Relaxed structures from a DFT study of these cases:
- TaCl5 adsorbed on a full inhibitor layer of butanethiol (bound by BuSH → C4H9S* + ½ H2; 5.7 per nm²) on bare Ru(0001)
- the reaction TaCl5 → TaCl4* + Cl* at a full inhibitor layer of butanethiol (bound by BuSH → C4H9S* + ½ H2; 5.7 per nm²) on bare Ru(0001)
- the reaction [C4H9S]* + TaCl5 → Cl* + [C4H9S]TaCl4 at a full inhibitor layer of butanethiol (bound by BuSH → C4H9S* + ½ H2; 5.7 per nm²) on bare Ru(0001)
- TaCl5 adsorbed on a full inhibitor layer of butanethiol (bound by BuSH → C4H9S* + ½ H2; 5.7 per nm²), less one molecule per cell, on bare Ru(0001)
- the reaction [C4H9S]* + TaCl5 → Cl* + [C4H9S]TaCl4* at a full inhibitor layer of butanethiol (bound by BuSH → C4H9S* + ½ H2; 5.7 per nm²), less one molecule per cell, on bare Ru(0001)

They can include metastable forms and reference structures, such as a clean host or a free molecule. Learned potentials proposed many of the starting structures, and made any amorphous part.

A slab (C32Cl5H72Ru100S8Ta), relaxed in r2SCAN+rVV10 with the first 50 atoms held:
218
Lattice="13.485 0 0 -6.7425 11.6784 0 0 0 30" pbc="T T F"
Ru 0 1.557 6
Ru 2.697 1.557 6
Ru 5.394 1.557 6
Ru 8.091 1.557 6
Ru 10.788 1.557 6
Ru -1.349 3.893 6
Ru 1.348 3.893 6
Ru 4.045 3.893 6
Ru 6.742 3.893 6
Ru 9.439 3.893 6
Ru -2.697 6.229 6
Ru 0 6.229 6
Ru 2.697 6.229 6
Ru 5.394 6.229 6
Ru 8.091 6.229 6
Ru -4.046 8.564 6
Ru -1.349 8.564 6
Ru 1.348 8.564 6
Ru 4.045 8.564 6
Ru 6.742 8.564 6
Ru -5.394 10.9 6
Ru -2.697 10.9 6
Ru 0 10.9 6
Ru 2.697 10.9 6
Ru 5.394 10.9 6
Ru 1.348 0.779 8.126
Ru 4.045 0.779 8.126
Ru 6.742 0.779 8.126
Ru 9.439 0.779 8.126
Ru 12.136 0.779 8.126
Ru 0 3.114 8.126
Ru 2.697 3.114 8.126
Ru 5.394 3.114 8.126
Ru 8.091 3.114 8.126
Ru 10.788 3.114 8.126
Ru -1.349 5.45 8.126
Ru 1.348 5.45 8.126
Ru 4.045 5.45 8.126
Ru 6.742 5.45 8.126
Ru 9.439 5.45 8.126
Ru -2.697 7.786 8.126
Ru 0 7.786 8.126
Ru 2.697 7.786 8.126
Ru 5.394 7.786 8.126
Ru 8.091 7.786 8.126
Ru -4.046 10.121 8.126
Ru -1.349 10.121 8.126
Ru 1.348 10.121 8.126
Ru 4.045 10.121 8.126
Ru 6.742 10.121 8.126
Ru 5.388 1.559 10.238
Ru 8.092 1.555 10.242
Ru 10.789 1.558 10.234
Ru -1.359 3.891 10.243
Ru 6.738 3.9 10.248
Ru -2.706 6.243 10.23
Ru -0.006 6.224 10.231
Ru 5.4 6.235 10.249
Ru -4.047 8.57 10.237
Ru 4.052 8.563 10.233
Ru -5.389 10.907 10.25
Ru -2.7 10.906 10.235
Ru 0.004 10.906 10.248
Ru 2.703 10.904 10.236
Ru 0.006 1.545 10.254
Ru 2.684 1.56 10.254
Ru 1.359 3.885 10.252
Ru 4.043 3.89 10.257
Ru 9.446 3.895 10.255
Ru 2.696 6.23 10.263
Ru 8.093 6.231 10.253
Ru -1.357 8.557 10.257
Ru 1.354 8.556 10.252
Ru 6.745 8.565 10.26
Ru 5.395 10.901 10.263
Ru 1.351 0.777 12.301
Ru 4.026 0.766 12.316
Ru 6.783 0.78 12.315
Ru 9.451 0.766 12.303
Ru 0.01 3.118 12.314
Ru 5.409 3.101 12.319
Ru 10.788 3.097 12.325
Ru 8.085 3.16 12.313
Ru -1.355 5.448 12.292
Ru 4.042 5.421 12.323
Ru 9.427 5.427 12.32
Ru 1.326 5.468 12.308
Ru 6.745 5.467 12.282
Ru -2.7 7.767 12.331
Ru 0.001 7.801 12.321
Ru 2.701 7.769 12.325
Ru 5.43 7.767 12.338
Ru 8.068 7.791 12.336
Ru -4.04 10.142 12.308
Ru -1.339 10.114 12.308
Ru 1.344 10.132 12.318
Ru 4.048 10.121 12.316
Ru 6.762 10.16 12.288
Ru 12.18 0.746 12.351
Ru 2.697 3.139 12.362
S 5.379 1.495 14.026
S 4.062 8.563 14.006
S 10.737 1.524 14.073
S -0.172 4.621 14.06
S -4.092 8.638 14.065
S 0.011 9.32 14.056
S 3.565 4.284 14.308
S 8.646 4.384 14.274
H 7.126 6.238 14.822
H -4.322 11.411 14.932
H -5.899 10.69 15.107
H 2.301 6.148 15.242
H 6.482 4.662 15.328
C 7.381 5.282 15.295
H 8.781 1.574 15.418
H -1.944 3.937 15.439
C 9.781 1.189 15.635
C 2.575 5.153 15.604
H 5.13 10.626 15.613
C -4.93 10.799 15.613
H 9.733 0.099 15.682
H 3.768 1.87 15.703
C -0.997 4.418 15.687
H 1.663 4.573 15.741
C -4.282 9.436 15.745
C 4.749 1.392 15.756
H -1.841 6.375 15.756
C 4.041 8.796 15.828
H 4.606 0.324 15.944
C 0.039 9.075 15.882
H 3.037 9.174 16.048
H 1.522 1.848 16.065
H 0.783 8.295 16.063
H -0.947 8.676 16.133
H -3.267 9.498 16.149
H -0.256 11.167 16.146
H -0.035 1.056 16.193
H 6.095 9.286 16.21
H -0.382 3.725 16.27
H 4.147 7.801 16.263
C 5.113 9.766 16.293
C -1.205 5.741 16.387
H -4.865 8.743 16.359
H 1.38 10.649 16.446
H 5.752 3.113 16.53
H -0.245 6.259 16.494
H 8.89 6.11 16.574
C 0.333 10.374 16.609
C 0.92 1.196 16.707
H 10.493 2.877 16.741
C 7.985 5.497 16.673
H 4.309 5.729 16.737
H 6.638 1.614 16.769
C 5.636 2.054 16.786
C 10.377 1.801 16.883
C 3.367 5.192 16.895
C -5.128 11.535 16.932
H 11.376 1.393 17.066
H 8.312 4.529 17.076
H 3.645 4.171 17.177
H 6.686 7.112 17.251
H 2.585 0.016 17.418
H -5.713 10.919 17.624
H 0.735 1.713 17.653
H -2.771 4.988 17.654
H 6.122 5.526 17.728
C 7.019 6.147 17.653
C 4.86 10.234 17.726
C -1.838 5.551 17.762
H 2.401 6.888 17.796
H -2.797 7.489 17.848
H 3.868 10.697 17.764
H 8.546 2.11 17.954
C 2.584 5.834 18.036
H 5.573 11.025 17.978
C 9.489 1.575 18.105
H 1.596 5.362 18.104
C 0.039 10.311 18.108
H 9.224 0.515 18.188
C 5.024 1.929 18.18
H 4.004 2.327 18.157
H -1.012 10.039 18.264
H 4.922 0.869 18.443
H -1.179 4.936 18.386
C -2.121 6.876 18.451
H 0.828 8.322 18.521
H 4.262 8.307 18.538
H 0.154 11.317 18.525
H -1.203 7.449 18.602
H 5.959 8.72 18.813
C 4.947 9.127 18.765
H 1.994 9.623 18.751
C 0.941 9.351 18.871
H 5.968 3.703 18.99
C 7.629 6.333 19.035
H 8.482 7.013 19.001
C 5.832 2.65 19.249
H 10.396 3.106 19.342
H 4.3 6.154 19.329
C 10.155 2.041 19.392
H 6.823 2.204 19.363
H 7.981 5.376 19.432
C 3.3 5.715 19.374
H -2.586 6.735 19.428
H 11.087 1.498 19.568
Cl -3.708 9.705 19.649
H 3.416 4.667 19.659
H 6.909 6.742 19.745
H 4.7 9.499 19.761
H 0.714 9.362 19.938
H 5.337 2.6 20.219
H 2.751 6.221 20.17
H 9.509 1.885 20.258
Cl 2.436 1.941 20.578
Cl -6.441 11.19 20.62
Ta -4.16 11.402 21.132
Cl -1.854 11.639 21.459
Cl -4.507 10.839 23.294

A slab (C32Cl5H72Ru100S8Ta), relaxed in r2SCAN+rVV10 with the first 50 atoms held:
218
Lattice="13.485 0 0 -6.7425 11.6784 0 0 0 30" pbc="T T F"
Ru 0 1.557 6
Ru 2.697 1.557 6
Ru 5.394 1.557 6
Ru 8.091 1.557 6
Ru 10.788 1.557 6
Ru -1.349 3.893 6
Ru 1.348 3.893 6
Ru 4.045 3.893 6
Ru 6.742 3.893 6
Ru 9.439 3.893 6
Ru -2.697 6.229 6
Ru 0 6.229 6
Ru 2.697 6.229 6
Ru 5.394 6.229 6
Ru 8.091 6.229 6
Ru -4.046 8.564 6
Ru -1.349 8.564 6
Ru 1.348 8.564 6
Ru 4.045 8.564 6
Ru 6.742 8.564 6
Ru -5.394 10.9 6
Ru -2.697 10.9 6
Ru 0 10.9 6
Ru 2.697 10.9 6
Ru 5.394 10.9 6
Ru 1.348 0.779 8.126
Ru 4.045 0.779 8.126
Ru 6.742 0.779 8.126
Ru 9.439 0.779 8.126
Ru 12.136 0.779 8.126
Ru 0 3.114 8.126
Ru 2.697 3.114 8.126
Ru 5.394 3.114 8.126
Ru 8.091 3.114 8.126
Ru 10.788 3.114 8.126
Ru -1.349 5.45 8.126
Ru 1.348 5.45 8.126
Ru 4.045 5.45 8.126
Ru 6.742 5.45 8.126
Ru 9.439 5.45 8.126
Ru -2.697 7.786 8.126
Ru 0 7.786 8.126
Ru 2.697 7.786 8.126
Ru 5.394 7.786 8.126
Ru 8.091 7.786 8.126
Ru -4.046 10.121 8.126
Ru -1.349 10.121 8.126
Ru 1.348 10.121 8.126
Ru 4.045 10.121 8.126
Ru 6.742 10.121 8.126
Ru 5.388 1.558 10.24
Ru 8.091 1.553 10.242
Ru 10.789 1.559 10.235
Ru 6.738 3.899 10.248
Ru -2.702 6.24 10.238
Ru -0.008 6.224 10.235
Ru 5.401 6.239 10.247
Ru -4.046 8.568 10.237
Ru 4.052 8.564 10.233
Ru -2.702 10.905 10.233
Ru 0.003 10.906 10.249
Ru 2.702 10.904 10.235
Ru 0.005 1.547 10.258
Ru 2.682 1.561 10.259
Ru -1.357 3.891 10.251
Ru 1.356 3.884 10.252
Ru 4.043 3.888 10.252
Ru 9.447 3.897 10.257
Ru 2.696 6.23 10.258
Ru 8.094 6.23 10.251
Ru -1.356 8.557 10.257
Ru 1.354 8.555 10.251
Ru 6.744 8.566 10.262
Ru -5.388 10.908 10.254
Ru 5.397 10.904 10.259
Ru 1.351 0.778 12.305
Ru 4.025 0.763 12.314
Ru 6.78 0.777 12.317
Ru 9.451 0.768 12.3
Ru 0.01 3.122 12.322
Ru 5.402 3.096 12.318
Ru 10.785 3.095 12.33
Ru 8.089 3.158 12.309
Ru -1.342 5.442 12.309
Ru 4.048 5.42 12.305
Ru 9.425 5.423 12.327
Ru 1.332 5.476 12.298
Ru 6.746 5.468 12.28
Ru -2.697 7.765 12.332
Ru 0.001 7.801 12.323
Ru 2.706 7.774 12.325
Ru 5.426 7.771 12.341
Ru 8.072 7.791 12.331
Ru -4.04 10.141 12.315
Ru -1.339 10.113 12.306
Ru 1.347 10.132 12.318
Ru 4.049 10.122 12.31
Ru 6.76 10.161 12.288
Ru 12.175 0.748 12.353
Ru 2.691 3.143 12.361
S 5.363 1.491 14.034
S 4.044 8.588 14.02
S 10.716 1.524 14.086
S -0.15 4.604 14.103
S -4.106 8.626 14.063
S 0.001 9.324 14.054
S 3.61 4.312 14.294
S 8.601 4.38 14.282
H 6.94 6.15 14.716
H -4.448 11.352 14.973
H 6.34 4.527 15.128
H 2.008 5.975 15.128
H -6.013 10.598 15.101
C 7.203 5.194 15.193
H 8.72 1.628 15.372
H -1.963 3.796 15.37
C 2.858 5.434 15.549
H 9.602 0.113 15.643
C 9.697 1.201 15.616
H 3.66 1.868 15.622
H -2.178 6.225 15.609
C -5.058 10.717 15.63
C 4.63 1.375 15.723
C -1.094 4.384 15.664
H 3.665 6.147 15.735
H 5.042 10.74 15.717
C 3.843 8.972 15.808
C -4.387 9.367 15.754
H 4.461 0.307 15.885
C -0.042 9.049 15.875
H 2.871 9.472 15.861
H 1.359 1.733 16.075
H 0.719 8.29 16.077
H -1.027 8.616 16.07
H -0.2 0.948 16.212
H -3.394 9.438 16.21
H -0.454 11.112 16.196
H -0.462 3.785 16.328
C -1.49 5.703 16.286
H 3.772 8.018 16.331
H -4.984 8.643 16.317
H 5.909 9.315 16.272
C 4.954 9.849 16.349
H -0.606 6.341 16.389
H 1.208 10.678 16.496
H 5.584 3.074 16.601
H 1.737 3.939 16.607
C 7.627 5.417 16.633
C 0.176 10.34 16.64
C 0.756 1.089 16.724
H 8.496 6.086 16.66
H 6.476 1.575 16.817
C 5.468 2.005 16.811
H 10.46 2.835 16.771
C 2.506 4.689 16.819
C 10.271 1.767 16.895
C -5.294 11.431 16.955
H 11.234 1.299 17.119
H 7.963 4.461 17.058
H 6.181 6.947 17.086
H 3.385 4.137 17.173
H 5.637 5.32 17.443
H 10.449 4.89 17.54
C 6.508 5.985 17.499
H -4.336 11.588 17.466
H 1.132 6.16 17.567
H -5.893 10.803 17.624
H 0.573 1.617 17.664
C -2.134 5.501 17.655
H -3.172 7.402 17.703
C 4.684 10.24 17.804
H 8.422 2.195 17.896
C 2.026 5.632 17.917
H 3.684 10.684 17.866
H 8.963 0.546 18.116
C 9.314 1.584 18.072
H 3.778 2.187 18.127
H 2.788 6.402 18.089
C -0.127 10.215 18.133
H 5.383 11.027 18.102
C 4.807 1.813 18.174
H -1.453 4.929 18.296
C -2.492 6.815 18.328
H -1.175 9.922 18.27
H 4.725 0.742 18.391
H -1.603 7.425 18.509
H 0.682 8.222 18.487
H 4.148 8.245 18.508
H -0.033 11.207 18.588
H 5.826 8.709 18.812
C 4.799 9.079 18.781
H 1.834 9.526 18.757
C 6.949 6.154 18.947
C 0.784 9.241 18.867
H 7.749 6.894 19.026
H 5.622 3.587 19.11
H 0.975 4.129 19.073
C 1.724 4.911 19.222
C 5.558 2.511 19.297
H 7.333 5.212 19.346
H -2.983 6.656 19.289
C 9.954 1.966 19.4
H 6.578 2.128 19.387
H 10.305 3.001 19.38
H 10.816 1.329 19.616
H 2.623 4.431 19.616
H 6.13 6.48 19.59
Cl -4.331 9.352 19.703
H 4.534 9.387 19.793
H 0.553 9.22 19.933
H 1.348 5.595 19.984
H 9.25 1.867 20.228
H 5.063 2.362 20.257
Cl 2.197 1.623 20.536
Cl 6.666 11.054 20.94
Ta -4.491 11.105 21.173
Cl -2.149 11.202 21.227
Cl -4.612 10.623 23.379

A slab (C32Cl5H72Ru100S8Ta), relaxed in r2SCAN+rVV10 with the first 50 atoms held:
218
Lattice="13.485 0 0 -6.7425 11.6784 0 0 0 30" pbc="T T F"
Ru 0 1.557 6
Ru 2.697 1.557 6
Ru 5.394 1.557 6
Ru 8.091 1.557 6
Ru 10.788 1.557 6
Ru -1.349 3.893 6
Ru 1.348 3.893 6
Ru 4.045 3.893 6
Ru 6.742 3.893 6
Ru 9.439 3.893 6
Ru -2.697 6.229 6
Ru 0 6.229 6
Ru 2.697 6.229 6
Ru 5.394 6.229 6
Ru 8.091 6.229 6
Ru -4.046 8.564 6
Ru -1.349 8.564 6
Ru 1.348 8.564 6
Ru 4.045 8.564 6
Ru 6.742 8.564 6
Ru -5.394 10.9 6
Ru -2.697 10.9 6
Ru 0 10.9 6
Ru 2.697 10.9 6
Ru 5.394 10.9 6
Ru 1.348 0.779 8.126
Ru 4.045 0.779 8.126
Ru 6.742 0.779 8.126
Ru 9.439 0.779 8.126
Ru 12.136 0.779 8.126
Ru 0 3.114 8.126
Ru 2.697 3.114 8.126
Ru 5.394 3.114 8.126
Ru 8.091 3.114 8.126
Ru 10.788 3.114 8.126
Ru -1.349 5.45 8.126
Ru 1.348 5.45 8.126
Ru 4.045 5.45 8.126
Ru 6.742 5.45 8.126
Ru 9.439 5.45 8.126
Ru -2.697 7.786 8.126
Ru 0 7.786 8.126
Ru 2.697 7.786 8.126
Ru 5.394 7.786 8.126
Ru 8.091 7.786 8.126
Ru -4.046 10.121 8.126
Ru -1.349 10.121 8.126
Ru 1.348 10.121 8.126
Ru 4.045 10.121 8.126
Ru 6.742 10.121 8.126
Ru 2.692 1.557 10.236
Ru 5.404 1.571 10.244
Ru 8.102 1.573 10.237
Ru 10.791 1.558 10.2
Ru -1.351 3.885 10.241
Ru 6.739 3.899 10.234
Ru -2.686 6.222 10.243
Ru -0.001 6.23 10.222
Ru 5.382 6.241 10.225
Ru 8.085 6.239 10.227
Ru -4.044 8.573 10.222
Ru 6.743 8.562 10.245
Ru -2.698 10.904 10.239
Ru 0.013 10.908 10.24
Ru 2.716 10.886 10.231
Ru 0.002 1.55 10.259
Ru 1.344 3.881 10.271
Ru 4.042 3.894 10.256
Ru 9.428 3.883 10.27
Ru 2.678 6.233 10.262
Ru -1.317 8.556 10.27
Ru 1.336 8.556 10.256
Ru 4.053 8.567 10.251
Ru -5.4 10.906 10.275
Ru 5.391 10.901 10.267
Ru 4.092 0.794 12.286
Ru 6.765 0.785 12.299
Ru 9.458 0.776 12.282
Ru 12.121 0.781 12.323
Ru -0.045 3.102 12.338
Ru 2.695 3.147 12.32
Ru 5.406 3.109 12.322
Ru 10.814 3.115 12.31
Ru -1.352 5.447 12.275
Ru 1.356 5.441 12.309
Ru 4.028 5.437 12.322
Ru 6.762 5.48 12.266
Ru 9.454 5.482 12.297
Ru -2.694 7.767 12.279
Ru 2.729 7.77 12.317
Ru 5.398 7.754 12.311
Ru 8.123 7.801 12.29
Ru -4.025 10.131 12.295
Ru 1.346 10.136 12.288
Ru 4.029 10.127 12.338
Ru -1.337 10.151 12.298
Ru 1.391 0.779 12.359
Ru 6.75 10.117 12.356
Ru 8.095 3.174 12.541
Ru 0.001 7.818 12.543
S -3.964 8.51 14.027
S 5.458 1.49 14.069
S 9.497 2.177 14.069
S -0.237 6.138 14.129
S 4.052 8.309 14.115
S 0.129 9.52 14.111
S 7.875 4.915 14.152
S 3.452 4.212 14.278
Ta 12.986 0.444 14.675
Cl 1.87 0.827 14.677
Cl -0.591 2.896 14.779
Cl 6.887 9.857 14.759
H -2.31 5.902 15.263
H 1.376 4.099 15.478
H 6.013 5.563 15.49
Cl 4.159 11.336 15.507
C -1.396 6.413 15.573
H -1.582 7.49 15.597
C 4.77 1.058 15.721
H 3.805 1.558 15.723
H 6.378 3.854 15.684
C 2.306 4.628 15.676
C 6.817 4.853 15.686
H 2.105 5.699 15.67
H 4.177 6.507 15.675
H 1.885 9.346 15.689
H -2.156 11.66 15.659
C 8.893 2.007 15.809
C 4.04 7.575 15.844
H 8.101 7.933 15.816
C -4.313 8.128 15.803
C 0.818 9.157 15.803
H 8.623 0.951 15.874
H 7.985 2.603 15.868
H -3.793 7.194 16.013
H 0.656 8.09 15.961
H 3.021 7.735 16.2
H 5.4 9.139 16.391
H -4.273 10.204 16.379
H -0.757 10.442 16.482
H 10.89 1.97 16.631
H -0.587 4.826 16.767
C 5.063 8.192 16.797
C -3.954 9.234 16.776
H 6.57 1.095 16.928
C 9.912 2.39 16.863
H 3.182 3.093 16.886
H 10.044 3.476 16.885
H 8.58 4.713 16.914
C 7.592 5.178 16.949
C -0.87 5.876 16.884
H 5.945 7.544 16.858
H -2.866 9.282 16.907
C 0.17 10.024 16.879
C 5.539 1.45 16.958
H 5.571 2.539 17.034
C 2.93 4.154 16.978
H 7.769 6.254 17.001
H 0.827 10.872 17.096
Cl -0.077 0.741 17.167
H 3.874 4.684 17.161
H 0.04 6.411 17.174
H -2.764 5.353 17.759
H -0.839 8.459 17.947
H 7.755 8.99 17.94
H 1.084 3.743 17.989
C -1.907 5.992 18
H -2.3 7.015 18.042
C -4.648 8.986 18.116
H 3.658 9.158 18.068
H -2.016 11.474 18.052
H 9.434 0.771 18.172
C 4.822 0.877 18.178
H 3.794 1.255 18.2
C 9.482 1.866 18.232
H 6.846 3.639 18.247
C 1.995 4.322 18.173
C 6.875 4.731 18.218
H 5.832 5.062 18.188
C 4.523 8.501 18.191
C -0.153 9.281 18.174
H 1.689 5.37 18.256
H 1.615 8.027 18.293
H 8.468 2.21 18.469
H 3.485 6.614 18.483
H -4.394 7.983 18.479
H 5.273 9.099 18.719
H -0.701 9.961 18.834
H -4.577 11.025 18.826
C 1.066 8.748 18.904
C 4.157 7.284 19.024
H 11.459 1.937 19.096
H 1.755 9.558 19.157
C -4.307 10.025 19.173
C 10.447 2.275 19.334
H -0.947 4.585 19.34
H 5.049 6.713 19.29
H 10.471 3.361 19.445
C -1.332 5.607 19.356
H -3.239 10.015 19.406
H 6.55 0.805 19.487
C 5.524 1.185 19.491
H 2.848 2.801 19.461
C 2.631 3.872 19.481
H 8.604 4.949 19.504
C 7.555 5.258 19.473
H 7.532 6.35 19.502
H -0.505 6.268 19.626
H 5.569 2.262 19.673
H 3.57 4.401 19.667
H 0.788 8.246 19.832
H 3.659 7.567 19.954
H -2.084 5.672 20.144
H -4.851 9.834 20.1
H 5.001 0.731 20.335
H 10.159 1.849 20.297
H 1.969 4.058 20.329
H 7.072 4.887 20.379

A slab (C32Cl5H72Ru100S8Ta), relaxed in r2SCAN+rVV10 with the first 50 atoms held:
218
Lattice="13.485 0 0 -6.7425 11.6784 0 0 0 30" pbc="T T F"
Ru 0 1.557 6
Ru 2.697 1.557 6
Ru 5.394 1.557 6
Ru 8.091 1.557 6
Ru 10.788 1.557 6
Ru -1.349 3.893 6
Ru 1.348 3.893 6
Ru 4.045 3.893 6
Ru 6.742 3.893 6
Ru 9.439 3.893 6
Ru -2.697 6.229 6
Ru 0 6.229 6
Ru 2.697 6.229 6
Ru 5.394 6.229 6
Ru 8.091 6.229 6
Ru -4.046 8.564 6
Ru -1.349 8.564 6
Ru 1.348 8.564 6
Ru 4.045 8.564 6
Ru 6.742 8.564 6
Ru -5.394 10.9 6
Ru -2.697 10.9 6
Ru 0 10.9 6
Ru 2.697 10.9 6
Ru 5.394 10.9 6
Ru 1.348 0.779 8.126
Ru 4.045 0.779 8.126
Ru 6.742 0.779 8.126
Ru 9.439 0.779 8.126
Ru 12.136 0.779 8.126
Ru 0 3.114 8.126
Ru 2.697 3.114 8.126
Ru 5.394 3.114 8.126
Ru 8.091 3.114 8.126
Ru 10.788 3.114 8.126
Ru -1.349 5.45 8.126
Ru 1.348 5.45 8.126
Ru 4.045 5.45 8.126
Ru 6.742 5.45 8.126
Ru 9.439 5.45 8.126
Ru -2.697 7.786 8.126
Ru 0 7.786 8.126
Ru 2.697 7.786 8.126
Ru 5.394 7.786 8.126
Ru 8.091 7.786 8.126
Ru -4.046 10.121 8.126
Ru -1.349 10.121 8.126
Ru 1.348 10.121 8.126
Ru 4.045 10.121 8.126
Ru 6.742 10.121 8.126
Ru 5.396 1.557 10.232
Ru 8.097 1.555 10.227
Ru 10.788 1.564 10.235
Ru -1.344 3.889 10.235
Ru 6.731 3.898 10.241
Ru 9.452 3.896 10.247
Ru 0.001 6.229 10.225
Ru 2.693 6.24 10.238
Ru 8.089 6.237 10.242
Ru -4.035 8.557 10.23
Ru 4.041 8.561 10.227
Ru -5.384 10.901 10.219
Ru -2.698 10.901 10.244
Ru 0.004 10.887 10.222
Ru 2.697 10.904 10.229
Ru 5.404 10.912 10.241
Ru 0.007 1.553 10.252
Ru 2.697 1.555 10.273
Ru 1.357 3.875 10.251
Ru 4.045 3.898 10.268
Ru -2.69 6.249 10.28
Ru 5.378 6.238 10.257
Ru 1.379 8.549 10.28
Ru -1.374 8.551 10.268
Ru 6.738 8.566 10.262
Ru 4.074 0.754 12.323
Ru 6.753 0.78 12.264
Ru 9.414 0.781 12.305
Ru 12.113 0.784 12.321
Ru 5.408 3.111 12.314
Ru 8.069 3.143 12.292
Ru 10.791 3.122 12.302
Ru -0.002 3.152 12.325
Ru -1.345 5.448 12.296
Ru 1.348 5.437 12.266
Ru 4.08 5.43 12.32
Ru 6.765 5.439 12.297
Ru 9.406 5.45 12.312
Ru -0.001 7.814 12.32
Ru 5.447 7.778 12.329
Ru 8.073 7.796 12.304
Ru -4.033 10.142 12.305
Ru -1.303 10.109 12.299
Ru 4.046 10.141 12.258
Ru 1.347 10.179 12.307
Ru 6.748 10.182 12.319
Ru 1.371 0.734 12.355
Ru 2.716 3.103 12.356
Ru 2.7 7.776 12.538
Ru -2.67 7.692 12.637
S 10.65 1.595 14.045
S -4.237 8.655 14.045
S 4.174 8.762 14.012
S 5.624 1.55 14.074
S 2.516 6.063 14.087
S 0.041 9.406 14.084
S 7.984 4.627 14.154
S -1.587 6.461 14.354
Ta 1.275 1.341 14.741
Cl -0.118 3.341 14.711
Cl 6.628 10.914 14.726
Cl 2.974 3.024 14.847
H 10.648 4.59 15.226
H 6.342 5.952 15.334
H 5.956 4.231 15.386
C 6.756 4.962 15.536
H 7.101 0.492 15.619
H 7.33 2.242 15.573
C -2.61 5.581 15.611
H 0.736 6.525 15.578
C 6.581 1.452 15.666
H 9.935 6.12 15.707
H 8.211 7.367 15.732
H -1.515 8.792 15.718
C -0.78 9.6 15.722
H -1.317 10.549 15.679
Cl -3.818 11.639 15.7
C 10.397 2.073 15.806
H 9.496 2.695 15.792
C 1.81 6.424 15.762
C 8.643 8.37 15.771
H 7.83 9.098 15.818
C 4.028 9.158 15.806
H 4.389 10.185 15.853
H 11.263 2.697 16.035
H 2.216 7.4 16.025
H 2.963 9.155 16.046
H 5.851 8.128 16.142
H 9.433 0.314 16.611
H 1.666 4.442 16.591
H 11.205 0.318 16.706
H 4.444 7.241 16.702
C 4.89 8.242 16.653
C 10.312 0.94 16.803
H -1.001 4.833 16.822
C 2.127 5.4 16.832
H 4.947 0.813 16.899
C 5.717 1.586 16.903
H 5.172 2.536 16.877
C 7.405 4.87 16.901
H 3.21 5.224 16.874
C -1.834 5.538 16.919
C -3.909 8.555 16.948
H 0.707 8.568 16.887
H -3.369 9.495 16.856
C 0.139 9.502 16.924
H 0.87 10.32 16.917
H 7.894 3.897 17.019
H 8.202 5.613 16.982
H -3.17 7.753 16.994
Cl 0.307 1.367 17.061
H -1.378 6.519 17.108
H 10.25 4.223 17.883
H 5.926 6.058 17.914
H 5.612 4.339 17.976
C 6.41 5.085 18.041
H 5.451 9.845 17.962
C -2.699 5.147 18.112
C 5.13 8.8 18.057
H 7.101 0.547 18.183
C 6.527 1.481 18.191
C 10.278 1.515 18.218
H 7.266 2.285 18.23
C 1.631 5.862 18.199
H 0.543 5.951 18.176
C -4.739 8.584 18.232
H -1.375 8.684 18.195
H -5.433 9.429 18.169
C -0.686 9.533 18.209
H -1.317 10.43 18.209
H 11.165 2.142 18.35
H 9.406 2.171 18.326
H 10.017 5.91 18.267
H 8.128 7.679 18.279
H 2.015 6.863 18.41
H 5.972 8.269 18.508
H 3.029 9.115 18.535
C 3.929 8.684 18.981
H 1.68 3.888 19.09
H 3.725 7.635 19.206
H 2.667 11.445 19.161
C 10.256 0.445 19.294
H -1.124 4.198 19.261
C 2.046 4.896 19.301
H 4.427 11.527 19.256
H 4.907 0.728 19.423
C 5.644 1.535 19.431
H 3.136 4.841 19.378
C -1.889 4.968 19.388
C 7.072 5.02 19.413
H 5.091 2.477 19.476
H 7.833 5.797 19.522
H 0.757 8.578 19.515
C -3.906 8.702 19.5
C 0.145 9.482 19.481
H -3.332 9.631 19.503
H 7.565 4.057 19.569
H -3.2 7.872 19.596
H 0.817 10.34 19.556
H -1.379 5.896 19.664
H 4.1 9.198 19.928
H -2.525 4.676 20.226
H 6.342 5.153 20.213
H 10.182 0.882 20.292
H 6.232 1.447 20.346
H 1.656 5.204 20.273
H -4.543 8.701 20.387
H -0.494 9.486 20.366
